First-principles data

4H-SiC, Ru interstitial, spin-polarized, total moment 1 μB at charge state +1 and 0 μB at charge state 0, not the lowest-energy structure but a metastable one at charge state +1 / HISS (remark: one charge is never the lowest (negative U); from an extrapolated curve; such barriers missed their lab check, and real ones can be far lower) / classical activation energy for hole capture at charge 0, from the CC diagram: 1.78 eV
monoclinic ZrO2 [P21/c], Fe replacing Zr, spin-polarized, total moment 5 μB at charge state +1 and 4 μB at charge state 0 / r2SCAN (remark: the spin is unsure; the host also self-traps holes; from an extrapolated curve; such barriers missed their lab check, and real ones can be far lower) / classical activation energy for hole capture at charge 0, from the CC diagram: 0.18 eV / hole capture barrier from Marcus theory (initial charge state 0): 0.20 eV
monoclinic HfO2 [P21/c], C on O's site next to a vacancy of O, on the O site with 4 Hf neighbours at a mean 2.20 Å and the O site with 4 Hf neighbours at a mean 2.20 Å, net spin 1 μB at charge -1 and 0 μB at charge -2, in a metastable form at charge -1 / DD-r2SCAN (remark: such barriers missed their lab check, and real ones can be far lower) / electron capture barrier Eb (classical, CCD, initial charge state q = -1): 0.19 eV / Marcus activation energy for electron capture by the defect in charge state -1: 0.16 eV
β-Ga2O3 [C2/m], Ir replacing Ga, 6-coordinate Ga site, mean Ga–O bond length 2.00 Å, spin-only moments 2 μB (charge +2) and 1 μB (charge +1) / HSE06 (remark: such barriers missed their lab check, and real ones can be far lower) / electron capture barrier Eb (classical, CCD, initial charge state q = +2): 1.77 eV / Marcus activation energy for electron capture by the defect in charge state +2: 1.85 eV
diamond cubic Si [Fd-3m], N on Si's site next to interstitial C, net spin 1 μB at charge 0 and 0 μB at charge -1 / r2SCAN (remark: such barriers missed their lab check, and real ones can be far lower) / electron capture barrier Eb (classical, CCD, initial charge state q = 0): 0.01 eV / Marcus activation energy for electron capture by the defect in charge state 0: 0.01 eV / hole capture barrier from Marcus theory (initial charge state -1): 0.62 eV
alpha-Al2O3 [R-3c], pair made of the O vacancy and F replacing O, spin-polarized, total moment 0 μB at charge state +1 and 1 μB at charge state 0, not the lowest-energy structure but a metastable one at charge state +1 / r2SCAN (remark: from an extrapolated curve; such barriers missed their lab check, and real ones can be far lower) / electron capture barrier Eb (classical, CCD, initial charge state q = +1): 0.03 eV / Marcus activation energy for electron capture by the defect in charge state +1: 0.02 eV